Calculations on Mo3Ge4Si2 (No. 139) with DFT (r2SCAN) yield a heat of formation of -0.23 eV atom⁻¹.
With hybrid DFT (HSE06), we obtain for InTl3Cl4 (No. 229) a theoretical direct band gap of 1.91 eV.
Calculations on a neutral vacancy on the Si sublattice in dilithium metasilicate (Li2SiO3) (No. 36) with DFT (r2SCAN) yield a total magnetic moment change ΔM upon vacancy formation of 2 μ_B.
With r2SCAN+rVV10, we obtain for Zn3In2Se6 (R3) a volume of 25.2 Å³ per atom.
Calculations on GaZn2LiO4 (No. 82) with hybrid DFT (HSE06) yield a theoretical Eg of 3.65 eV.
Calculations on Mg3Nd (No. 225) with DFT (r2SCAN) (remark: 4f moments left out) yield a net spin moment of 0.00 μ_B/atom.
Calculations on Ir3HfB4 (No. 176) with DFT (r2SCAN) yield a crystallographic density Dx of 15.20 g/cm^3, an energy above the lowest-energy combination of other phases of 20 meV atom⁻¹, a crystal binding energy relative to isolated atoms of 7.12 eV atom⁻¹ and a D(EF) of 0.29 per eV per atom.
With DFT (r2SCAN), we obtain for potassium lithium tungstate (KLiWO4) (No. 173) a volume of 17.5 Å³ per atom.
Calculations on InSe–GaSe mixed crystal with 20% GaSe and Cd impurities at a density of 10^17 cm⁻³ (growth conditions: 325 °C, anion share 1) with r2SCAN yield a log₁₀ of the free-hole density nh in cm⁻³ of 16.92 and a μ − μ_sat of 0.350 eV.
Calculations on the (100) face of rock salt lanthanum monoselenide (No. 225) with DFT (PBE) yield a WF of 2.48 eV.
Calculations on AlGaIn2Sb4 (ε = −1.2%) with DFT (PBEsol) yield a mixing energy relative to the binary end members of 12.2 meV atom⁻¹.
Calculations on ZnCdSrF6 (No. 41) with DFT (r2SCAN) yield a net spin moment of 0.00 μ_B/atom.
Calculations on cubic Laves phase Rh2Sm with DFT (r2SCAN) (remark: 4f moments left out) yield a net spin moment of 0.00 μ_B/atom. In the lab, it shows a saturation moment per atom of 0.177 μB (cubic Laves).
Calculations on wurtzite magnesium telluride with hybrid DFT (HSE06) yield a theoretical direct band gap of 3.31 eV and a theoretical band gap with SOC of 3.03 eV. As measured, it has a band gap of 3.49 eV (β, wurtzite, direct).
With DFT (r2SCAN), we obtain for Sn2AuPd (No. 51) a volume of 21.4 Å³ per atom.
With DFT (r2SCAN), we obtain for Al4ThEr (No. 191) a crystallographic density Dx of 6.52 g/cm^3, an energy above the lowest-energy combination of other phases of 36 meV atom⁻¹ and a D(EF) of 0.31 per eV per atom.